AlGa2PSb2 (I-4m2, #119) / PET-MAD-S 1.6 (machine-learned potential) / softest optical mode frequency at q = 0 (negative if unstable): 61.39 cm-1
As2Sn2Te5 (P-3m1, #164), +2% biaxial strain parallel to (0001) / LDA (remark: doubtful: differences from other cells or methods may come from unequal k-meshes, smearings or other settings) / softest optical mode frequency at q = 0 (negative if unstable): -31.02 cm-1
potassium platinum sulfide (K2PtS2) (Immm, #71) / PBEsol / softest optical mode frequency at q = 0 (negative if unstable): 89.17 cm-1 / mean high-frequency relative permittivity: 5.582 / direction-averaged n(0): 2.363
gold silver chloride (AuAgCl6) (R-3, #148), -1.5% biaxial strain parallel to (0001) / N12 / softest optical mode frequency at q = 0 (negative if unstable): 72.86 cm-1
CoCu5 intermetallic (P4/mmm, #123) / HSE06 (remark: doubtful: the result may have an error that comes from the set-up or the analysis) / softest optical mode frequency at q = 0 (negative if unstable): -131.9 cm-1
lithium cadmium arsenide (LiCdAs) (R-3m, #166) / rev-vdW-DF2 / softest optical mode frequency at q = 0 (negative if unstable): 32.05 cm-1
wolframite InO4Ta (P2/c, #13), uniaxial strain ε = -1% along [010] / PBEsol / softest optical mode frequency at q = 0 (negative if unstable): 105.5 cm-1 / mean high-frequency relative permittivity: 4.957 / direction-averaged n(0): 2.226
CdPbTeO6 (P312) / BEEF-vdW / softest optical mode frequency at q = 0 (negative if unstable): 70.03 cm-1
CaAgBi intermetallic (F-43m, #216) / PBEsol / softest optical mode frequency at q = 0 (negative if unstable): 109.3 cm-1
strontium zirconium titanium oxide (Sr2ZrTiO6) (C2/m, #12) / r2SCAN / softest optical mode frequency at q = 0 (negative if unstable): 59.18 cm-1 / mean high-frequency relative permittivity: 4.838 / direction-averaged n(0): 2.200
copper lead fluoride (CuPbF6) (R-3, #148) / PET-OMat-S (machine-learned potential) / softest optical mode frequency at q = 0 (negative if unstable): 74.36 cm-1
K2CuIrH6 (P-3m1) / PBEsol0+SOC / softest optical mode frequency at q = 0 (negative if unstable): -29.17 cm-1
Zr2CoNi intermetallic (P2_1/m, #11), -0.5% biaxial strain parallel to (001) / EAM (force field) (remark: doubtful: it relaxed to a cell whose proportions differ from the given one's by over 8%) / softest optical mode frequency at q = 0 (negative if unstable): 48.58 cm-1
NiSi (Pmmn) / PET-MAD-S 1.6 (machine-learned potential) / softest optical mode frequency at q = 0 (negative if unstable): 128.8 cm-1
wurtzite GaAs (P63mc), +3% biaxial strain in the (11-20) plane, other dimensions held / LDA / softest optical mode frequency at q = 0 (negative if unstable): 59.87 cm-1
magnesium ruthenium hydride (Mg2RuH6) (Fm-3m, #225) / BLYP / softest optical mode frequency at q = 0 (negative if unstable): -383.4 cm-1 / mean high-frequency relative permittivity: 5.033 / direction-averaged n(0): 2.243 / birefringence n∥ − n⊥ relative to the optic axis: 0.000
Cs2F5OSb (I4mm, #107) / r2SCAN+D3(BJ)-ATM / softest optical mode frequency at q = 0 (negative if unstable): 50.98 cm-1 / mean high-frequency relative permittivity: 2.143 / direction-averaged n(0): 1.464 / birefringence n∥ − n⊥ relative to the optic axis: 0.012
Mo2TiSi3 (Amm2), +1.5% uniaxial strain along [010], other dimensions held / PBEsol / softest optical mode frequency at q = 0 (negative if unstable): 98.60 cm-1
L12 Al3Nb / HISS+SOC / softest optical mode frequency at q = 0 (negative if unstable): 222.0 cm-1
AgCuInTe4Tl (I-4, #82) / BEEF-vdW / softest optical mode frequency at q = 0 (negative if unstable): 30.42 cm-1
lead selenide (PbSe2) (I4/mcm, #140), -0.75% biaxial strain parallel to (001) / PET-MAD-S 1.6 (machine-learned potential) / softest optical mode frequency at q = 0 (negative if unstable): -26.52 cm-1
yttrium gallium hydride (YGaH6) (R-3m, #166), -1% biaxial strain parallel to (0001) / HISS / softest optical mode frequency at q = 0 (negative if unstable): -576.5 cm-1
Na2TlCl3 (Immm) / HSE06 / softest optical mode frequency at q = 0 (negative if unstable): -31.87 cm-1
scandium vanadium carbide (Sc2VC2) (C2/c, #15) / MACE-MPA-0 (machine-learned potential) / softest optical mode frequency at q = 0 (negative if unstable): 125.6 cm-1